HSE12s run on TaMo2TiSe8 [Pmm2, no. 25], substitutional bismuth on the molybdenum site (site 2 of 2), site fraction 1/8 finished: mean density of states in a window of roughly ±0.4 eV centred on E_F = 0.296 states/eV per atom
r2SCAN+SOC run on Ba2Au3Sn4As [P-4m2], neutral As-on-Sn antisite (site 3 of 3), 30-atom cell finished: mean density of states in a window of roughly ±0.4 eV centred on E_F = 0.367 states/eV per atom
r²SCAN run on Ga2NiFe [P4/mmm, no. 123], substitutional silicon on the gallium site, site fraction 1/16 finished: mean density of states in a window of roughly ±0.4 eV centred on E_F = 0.478 states/eV per atom
rev-vdW-DF2 run on V2BaP2 [I4/mmm, no. 139] finished: mean density of states in a window of roughly ±0.4 eV centred on E_F = 0.699 states/eV per atom
SCAN+rVV10 run on Sn7Ir5 [I4mm, no. 107], substitutional platinum on the iridium site (9-fold site), site fraction 1/15 finished: mean density of states in a window of roughly ±0.4 eV centred on E_F = 0.320 states/eV per atom
LDA run on Sc2S [P4/nmm, no. 129] finished: mean density of states in a window of roughly ±0.4 eV centred on E_F = 0.847 states/eV per atom
r²SCAN run on Pd6HfSc [P4/mmm, no. 123], substitutional gold on the palladium site (next to 4 Hf and 8 Pd), site fraction 1/24 (remark: doubtful: the average over energy may be far from the value at the Fermi level itself, and can even change the other way) finished: mean density of states in a window of roughly ±0.4 eV centred on E_F = 0.190 states/eV per atom
HSE06 run on Sc6Y2O [Fm-3m, no. 225] finished: mean density of states in a window of roughly ±0.4 eV centred on E_F = 1.185 states/eV per atom
HISS run on Au3BaSi [R3, no. 146], neutral silicon vacancy, cell size N_atoms = 35 finished: mean density of states in a window of roughly ±0.4 eV centred on E_F = 0.252 states/eV per atom
r²SCAN run on MnFePt2Ni12 [P4/mmm], neutral Ni-on-Pt antisite (site 2 of 2), 32-atom cell finished: mean density of states in a window of roughly ±0.4 eV centred on E_F = 0.944 states/eV per atom, cell spin magnetic moment = 32.43 Bohr magnetons, largest single-site spin moment (m_max) = 3.704 Bohr magnetons
OFR2 run on WTiN [I41md, no. 109] finished: mean density of states in a window of roughly ±0.4 eV centred on E_F = 0.553 states/eV per atom
GGA-PBEsol run on GaNi3La2Ge4 [P-4m2, no. 115], neutral germanium interstitial, cell size N_atoms = 30 finished: mean density of states in a window of roughly ±0.4 eV centred on E_F = 0.388 states/eV per atom